Simulation summary

crystal & space group & case & theory & remark & result \\
\hline
AlCuZn$_{2}$ & Cmmm & - & LDA (VWN) & - & DOS near E$_{F}$ (about ±0.2 eV) 0.298 states/eV per atom; average Fermi velocity 10.29 10⁵ m/s \\
CdGeN$_{2}$ & R$\bar{3}$m & - & r²SCAN+rVV10 & - & DOS near E$_{F}$ (about ±0.2 eV) 0.144 states/eV per atom \\
W$_{3}$Ta & Cmcm & - & BEEF-vdW & - & DOS near E$_{F}$ (about ±0.2 eV) 0.369 states/eV per atom \\
Zr$_{4}$CN$_{2}$O & P2/m & - & PBEsol & - & DOS near E$_{F}$ (about ±0.2 eV) 0.299 states/eV per atom; G$_{Hill}$ 143.8 GPa; modulus of elasticity (Hill average) 360.4 GPa; Hill-averaged Poisson ratio 0.253; longitudinal sound velocity v$_{l}$ (polycrystalline) 7.743 km/s; transverse wave speed c$_{T}$ in a polycrystalline solid 4.454 km/s \\
Sn$_{2}$SiC & P3m1 & +2% [0001] uniaxial strain & PBEsol & - & DOS near E$_{F}$ (about ±0.2 eV) 0.212 states/eV per atom; average Fermi velocity 4.295 10⁵ m/s; elastic strain energy 4.078 meV/atom; uniaxial stress σ (positive in tension) 3.005 GPa \\
Ag$_{2}$La$_{2}$O$_{5}$ & C2/m & - & optB88-vdW & - & DOS near E$_{F}$ (about ±0.2 eV) 0.282 states/eV per atom \\
CuInYMg & F$\bar{4}$3m & with the lattice vectors of MgYAgCu & r²SCAN & - & DOS near E$_{F}$ (about ±0.2 eV) 0.312 states/eV per atom; average Fermi velocity 8.215 10⁵ m/s; Drude plasma energy ħω_p averaged over directions 5.436 eV; bulk resistivity × MFP, directional mean 14.38 10⁻¹⁶ Ω m² \\
BiCu$_{2}$LiS$_{4}$ & I$\bar{4}$2m & (001)-plane biaxial strain: +0.75% & MS1 & - & DOS near E$_{F}$ (about ±0.2 eV) 0.379 states/eV per atom \\
MoMnIrNi & Pmmm & - & r²SCAN+rVV10 & doubtful & DOS near E$_{F}$ (about ±0.2 eV) 0.438 states/eV per atom; average Fermi velocity 4.558 10⁵ m/s; DOS spin polarization near E$_{F}$ -38.92 %; largest local spin magnetic moment μ$_{spin}$ 3.048 Bohr magnetons \\
Al$_{3}$CuNiCo & P3m1 & - & LDA & - & DOS near E$_{F}$ (about ±0.2 eV) 0.411 states/eV per atom \\
Zn$_{2}$Ca$_{3}$Na & P4mm & - & OFR2 & - & DOS near E$_{F}$ (about ±0.2 eV) 0.685 states/eV per atom \\
Zr2RhAu & P4/mmm & - & LDA & - & DOS near E$_{F}$ (about ±0.2 eV) 0.953 states/eV per atom; average Fermi velocity 4.753 10⁵ m/s \\
Ni4ZnAs3 & P-6m2 & - & HSE06 & - & DOS near E$_{F}$ (about ±0.2 eV) 0.455 states/eV per atom \\
Ge$_{5}$C & P3m1 & - & PBEsol & - & DOS near E$_{F}$ (about ±0.2 eV) 0.102 states/eV per atom \\
Rh$_{2}$Nb & Cmcm & with the lattice vectors of WRh$_{2}$ & r²SCAN+rVV10 & - & DOS near E$_{F}$ (about ±0.2 eV) 0.853 states/eV per atom \\
In$_{2}$Zr$_{4}$BN & P$\bar{3}$m1 & - & vdW-DF3-opt2 & - & DOS near E$_{F}$ (about ±0.2 eV) 0.432 states/eV per atom \\
NbTiSe$_{4}$ & P2/m & - & optB88-vdW & - & DOS near E$_{F}$ (about ±0.2 eV) 0.530 states/eV per atom \\
TiAl3-type InPd$_{3}$ & I4/mmm & - & WC & - & DOS near E$_{F}$ (about ±0.2 eV) 0.436 states/eV per atom; average Fermi velocity 6.059 10⁵ m/s \\
WNb$_{4}$ & I4/m & (001)-plane biaxial strain: -0.75% & rev-vdW-DF2 & - & DOS near E$_{F}$ (about ±0.2 eV) 1.129 states/eV per atom; elastic strain energy 1.346 meV/atom; average of the two in-plane principal stresses (tension taken as positive) -1.974 GPa \\
D1a Ni$_{4}$W & - & uniaxial [100] strain of +2%, laterally clamped & r²SCAN & - & DOS near E$_{F}$ (about ±0.2 eV) 0.881 states/eV per atom; elastic strain energy 4.955 meV/atom; uniaxial stress σ (positive in tension) 6.870 GPa \\
InZnAgBa & R3m & - & HSE06 & - & DOS near E$_{F}$ (about ±0.2 eV) 0.669 states/eV per atom; average Fermi velocity 4.294 10⁵ m/s \\
TaRhCu2 & I4/mmm & - & HSE06 & - & DOS near E$_{F}$ (about ±0.2 eV) 0.487 states/eV per atom; average Fermi velocity 4.621 10⁵ m/s \\
CaPdLiZn & R3m & - & SOGGA & - & DOS near E$_{F}$ (about ±0.2 eV) 0.458 states/eV per atom; average Fermi velocity 6.209 10⁵ m/s \\
Ni$_{2}$SrAs$_{2}$ & I4/mmm & (100)-plane biaxial strain: +3% & WC & - & DOS near E$_{F}$ (about ±0.2 eV) 0.610 states/eV per atom \\